Calculated properties

H-terminated Ru(0001) with one H atom in every fcc hollow, reaction Ru(tmm)(CO)3 → C7H5O3Ru* + H* (by C-H scission; Ru(tmm)(CO)3 = tricarbonyl(trimethylenemethane)ruthenium), slab cell with a surface area of 1.01 nm²
functional: rev-vdW-DF2//r2SCAN+rVV10
remark: r2SCAN+rVV10 missed its lab check on barriers
barrier height measured from the adsorbed state: 1.96 eV
ETS relative to the separated reactants: 1.55 eV

amorphous WO3 with 4.1 OH per nm² (a model of tungsten's native oxide), carrying the product of O-H* + Ru(C6H6)(chd) → O-Ru(C6H6)(chd·H)*, reaction Ru(C6H6)(chd·H)* + H2 → RuH(C6H6)* + chd·H2, 1.46 nm² cell
functional: rev-vdW-DF2//r2SCAN+rVV10
remark: not checked against measurements; a lower path may exist; one patch of a glass that a learned potential made
barrier height measured from the adsorbed state: 0.56 eV
ETS relative to the separated reactants: 0.47 eV

clean (110) surface of copper, reaction C4H9S* → C4H8 + SH* at a full inhibitor layer of butanethiol (bound by BuSH → C4H9S* + ½ H2; 5.6 per nm²), slab cell with a surface area of 1.08 nm²
functional: r2SCAN+rVV10
remark: this method missed its lab check on layers' densities and losses; other bonds change too
activation energy (E_act): 1.62 eV

H/Si(110) (1 H on each first-layer Si), reaction Mo(CO)6 → Mo(CO)5* + CO, slab cell with a surface area of 1.25 nm²
functional: ωB97M-V//r2SCAN+rVV10
remark: r2SCAN+rVV10 missed its lab check on barriers
barrier height measured from the adsorbed state: 1.40 eV
ETS relative to the separated reactants: 1.01 eV

TiN(111):NH (one NH in each N site of the next layer to grow), reaction N-H* + Hf(NEtMe)4 → N-Hf(NEtMe)3* + HNEtMe (Hf(NEtMe)4 = tetrakis(ethylmethylamido)hafnium), slab cell with a surface area of 1.47 nm²
functional: r2SCAN+rVV10
remark: this method missed its lab check on barriers; from a constrained structure, not a true saddle
barrier height measured from the adsorbed state: 1.07 eV
ETS relative to the separated reactants: 0.05 eV

hydroxylated m-HfO₂(-111) (2.3 terminal OH/nm², 2.3 bridging OH/nm²), reaction C3H9OSi* + H* → C3H10OSi at a full inhibitor layer of (dimethylamino)trimethylsilane (bound by SiMe3(NMe2) + H* → SiC3H9* + C2H7N; 3.1 per nm²), slab cell with a surface area of 1.31 nm²
functional: ωB97M-V//r2SCAN+rVV10
remark: r2SCAN+rVV10 missed its lab check on layers' densities and losses; a lower path may exist
activation energy (E_act): 1.05 eV

Si0.5Ge0.5(100)-(2×1), with one H on each dimer atom, reaction Ge-H* + HfCp(NMe2)3 → Ge-Hf(C5H5)(NMe2)2* + HNMe2 (HfCp(NMe2)3 = (cyclopentadienyl)tris(dimethylamido)hafnium), 1.22 nm² cell
functional: r2SCAN+rVV10
remark: this method missed its lab check on barriers; one random arrangement of the alloy
barrier height measured from the adsorbed state: 0.27 eV
ETS relative to the separated reactants: -0.41 eV

clean (110) surface of molybdenum, reaction C3H4F3S* → C3H4F3* + S* at a full inhibitor layer of CF3C2H4SH (bound by CF3C2H4SH → C3H4SF3* + ½ H2; 5.9 per nm²), slab cell with a surface area of 1.54 nm²
functional: rev-vdW-DF2//r2SCAN+rVV10
remark: r2SCAN+rVV10 missed its lab check on layers' densities and losses; the top and products are at different molecules of the layer
activation energy (E_act): 0.58 eV

amorphous MoO3 with 4.1 OH per nm² (a model of molybdenum's native oxide), carrying the product of O-H* + Ru(C6H6)(chd) → O-Ru(C6H6)(chd·H)*, reaction Ru(C6H6)(chd·H)* + H2 → RuH(C6H6)* + chd·H2, slab cell with a surface area of 1.46 nm²
functional: rev-vdW-DF2//r2SCAN+rVV10
remark: not checked against measurements; a lower path may exist; one patch of a glass that a learned potential made; the precursor's own reaction is doubtful
barrier height measured from the adsorbed state: 1.57 eV
ETS relative to the separated reactants: 1.45 eV

wurtzite CoO(0001) with 5.7 bridging OH per nm² (a model of cobalt's native oxide), carrying the product of RuCp2 → C10H9Ru* + H* (by C-H scission, and then H2O leaves to the gas, taking the surface's OH with it), reaction Ru(C5H5)(C5H4)* + H2 → RuH(C5H4)* + CpH, slab cell with a surface area of 1.40 nm²
functional: optB88-vdW//r2SCAN+rVV10
remark: not checked against measurements; the precursor's own reaction is doubtful; this method nearly closes the oxide's gap
barrier height measured from the adsorbed state: 1.93 eV
ETS relative to the separated reactants: 1.83 eV
energy change of reaction from isolated reactants to adsorbed products: 1.74 eV
reaction energy to the fully separated products, referenced to the separated reactants: 2.49 eV
desorption energy E_des of the gas-phase product: 0.75 eV

amorphous Si3N4 with 4.3 NH2 and 4.3 NH per nm², reaction N-H* + Ir(MeCp)(chd) → N-Ir(MeCp)(chd·H)* (Ir(MeCp)(chd) = (1,3-cyclohexadiene)(methylcyclopentadienyl)iridium), 1.16 nm² cell
functional: ωB97M-V//r2SCAN+rVV10
remark: r2SCAN+rVV10 missed its lab check on barriers; its edge-sharing tetrahedra may be unusually reactive; one patch of a glass that a learned potential made; the saddle may be that of another motion; the slab has a lower form
barrier height measured from the adsorbed state: 2.28 eV
ETS relative to the separated reactants: 1.21 eV

clean (0001) surface of cobalt, reaction Ru(EtCp)(dmpd) → Ru(EtCp)* + dmpd* (Ru(EtCp)(dmpd) = (2,4-dimethylpentadienyl)(ethylcyclopentadienyl)ruthenium), slab cell with a surface area of 0.84 nm²
functional: r2SCAN+rVV10
remark: this method missed its lab check on barriers; a lower, reacted state exists; crowded by its periodic images
barrier height measured from the adsorbed state: 0.57 eV

hydroxylated monoclinic ZrO2(-111), with 4.5 bridging OH per nm², carrying the product of O-H* + MoCp2H2 → O-MoH2(C5H5)* + CpH, reaction MoH2(C5H5)* + H2 → MoH3(C5H5)* + H* (with that H on an atom that held the fragment), slab cell with a surface area of 1.33 nm²
functional: rev-vdW-DF2//r2SCAN+rVV10
remark: not checked against measurements; a higher saddle may lie on the way; an unconfirmed saddle
barrier height measured from the adsorbed state: 0.69 eV
ETS relative to the separated reactants: 0.58 eV

disordered RuO₂/Ru(0001) with 3.8 OH nm⁻², a stand-in for ruthenium's native oxide, reaction C4H12NSi* + H2 → C4H13NSi + H* at a full inhibitor layer of bis(dimethylamino)dimethylsilane (bound by SiMe2(NMe2)2 + H* → SiC4H12N* + C2H7N; 1.9 per nm²), slab cell with a surface area of 1.57 nm²
functional: rev-vdW-DF2//r2SCAN+rVV10
remark: r2SCAN+rVV10 missed its lab check on layers' densities and losses; its electronic state is in doubt; one patch of a glass that a learned potential made; the reference surface relaxed to a lower form
barrier height measured from the adsorbed state: 2.02 eV
ETS relative to the separated reactants: 1.97 eV
energy change of reaction from isolated reactants to adsorbed products: 0.51 eV
reaction energy to the fully separated products, referenced to the separated reactants: 2.29 eV
reaction energy between isolated reactants and isolated products, surface annealed: 1.96 eV
desorption energy E_des of the gas-phase product: 1.79 eV

product state of O-H* + RuCp2 → O-Ru(C₅H₅)* + CpH on amorphous Al₂O₃ with 7.2 OH per nm², reaction Ru(C5H5)* + H2 → RuH* + CpH, slab cell with a surface area of 1.11 nm²
functional: ωB97M-V//r2SCAN+rVV10
remark: not checked against measurements; a bond of the adsorbed molecule is much longer than in the gas; a lower path may exist; one patch of a glass that a learned potential made; the slab has a lower form
barrier height measured from the adsorbed state: 1.43 eV

H-capped germanium (100)-(2×1) surface, one H on each atom of the dimers, reaction Ge-H* + B2H6 → Ge-B2H5* + H2, slab cell with a surface area of 1.28 nm²
functional: rev-vdW-DF2//r2SCAN+rVV10
remark: r2SCAN+rVV10 missed its lab check on barriers; a higher saddle may lie on the way; other bonds change too; the saddle may be that of another motion
barrier height measured from the adsorbed state: 1.26 eV
ETS relative to the separated reactants: 1.06 eV

methylated amorphous SiO2 (a model of SiOCH), with 2.8 Si-CH3 and 1.4 OH per nm², carrying the product of O-H* + Mo(PhEt)2 → O-Mo(PhEt)(PhEt·H)*, reaction Mo(PhEt)(PhEt·H)* + H2 → Mo(PhEt·H)(H2)* + PhEt (with the co-reactant's H-H bond parted), slab cell with a surface area of 1.45 nm²
functional: optB88-vdW//r2SCAN+rVV10
remark: not checked against measurements; a lower path may exist; an approximate top, which may be no true saddle; its electronic state is in doubt; one patch of a glass that a learned potential made; the precursor's own reaction is doubtful; the slab may have a lower form
barrier height measured from the adsorbed state: 1.15 eV
ETS relative to the separated reactants: 1.05 eV

bare CoSi₂(111) slab with a Si-Co-Si top trilayer, reaction MoF6 → MoF5* + F*, slab cell with a surface area of 1.10 nm²
functional: r2SCAN+rVV10
remark: this method missed its lab check on barriers; a higher saddle may lie on the way; a lower path may exist; a structure isn't fully relaxed; includes a rearrangement of the surface; other bonds change too; the adsorbed molecule has a nearly broken bond; the saddle covers only part of the step; the saddle may be that of another motion
barrier height measured from the adsorbed state: 0.64 eV

NH₂/OH/NH-terminated amorphous Si₂N₂O (1.7, 3.4 and 3.4 groups/nm², respectively), reaction Ru(dmbd)(CO)3 → Ru(dmbd)(CO)2* + CO (Ru(dmbd)(CO)3 = tricarbonyl(2,3-dimethylbutadiene)ruthenium), slab cell with a surface area of 1.18 nm²
functional: optB88-vdW//r2SCAN+rVV10
remark: r2SCAN+rVV10 missed its lab check on barriers; its edge-sharing tetrahedra may be unusually reactive; one patch of a glass that a learned potential made; the slab has a lower form
barrier height measured from the adsorbed state: 1.65 eV
ETS relative to the separated reactants: 0.66 eV

(2×1)-O/W(110) with 1/2 ML of O at 3-fold sites, reaction C4H9S* → C4H9* + S* at a full inhibitor layer of butanethiol (bound by BuSH → C4H9S* + ½ H2; 5.3 per nm²), slab cell with a surface area of 1.70 nm²
functional: r2SCAN+rVV10
remark: this method missed its lab check on layers' densities and losses
activation energy (E_act): 0.90 eV

bare C54 TiSi₂(001) surface, reaction Ru(acac)3 → C15H20O6Ru* + H* (by C-H scission; Ru(acac)3 = tris(acetylacetonato)ruthenium), slab cell with a surface area of 1.57 nm²
functional: rev-vdW-DF2//r2SCAN+rVV10
remark: r2SCAN+rVV10 missed its lab check on barriers; crowded by its periodic images; other bonds change too; the adsorbed molecule has a nearly broken bond; the slab has a lower form
barrier height measured from the adsorbed state: 1.04 eV

pristine NiAl(110), reaction Ru(tmm)(CO)3 → Ru(CO)3* + tmm* (Ru(tmm)(CO)3 = tricarbonyl(trimethylenemethane)ruthenium), slab cell with a surface area of 0.92 nm²
functional: rev-vdW-DF2//r2SCAN+rVV10
remark: r2SCAN+rVV10 missed its lab check on barriers; a higher saddle may lie on the way; the adsorbed molecule has a nearly broken bond; the saddle covers only part of the step; the saddle may be that of another motion
barrier height measured from the adsorbed state: 0.54 eV

Cu2O(100) with 5.6 bridging OH per nm² (a model of copper's native oxide), carrying the product of O-H* + Ru(EtCp)(NC4H4) → O-Ru(EtCp)* + pyrrole, reaction Ru(EtCp)* + H2 → RuH* + EtCpH, slab cell with a surface area of 1.43 nm²
functional: HSE06-D3(BJ)//r2SCAN+rVV10
remark: not checked against measurements; a spin crossing wasn't calculated; the precursor's own reaction is doubtful
barrier height measured from the adsorbed state: 1.25 eV
ETS relative to the separated reactants: 1.11 eV
largest barrier from any local minimum along the path: 1.03 eV

θ-TaN(0001) terminated by a full layer of NH at the next N sites, reaction N-H* + Hf(NMe2)4 → N-Hf(NMe2)3* + HNMe2 (Hf(NMe2)4 = tetrakis(dimethylamido)hafnium), slab cell with a surface area of 0.89 nm²
functional: r2SCAN+rVV10
remark: this method missed its lab check on barriers; a structure isn't fully relaxed; crowded by its periodic images; its electronic state is in doubt
barrier height measured from the adsorbed state: 0.67 eV

bare NiSi(010) surface, indexed in Pnma with b as the shortest axis, reaction Ru(dmbd)(CO)3 → C9H9O3Ru* + H* (by C-H scission; Ru(dmbd)(CO)3 = tricarbonyl(2,3-dimethylbutadiene)ruthenium), slab cell with a surface area of 1.13 nm²
functional: optB88-vdW//r2SCAN+rVV10
remark: r2SCAN+rVV10 missed its lab check on barriers; a lower path may exist; a lower, reacted state exists; includes a rearrangement of the surface; the slab has a lower form
barrier height measured from the adsorbed state: 1.35 eV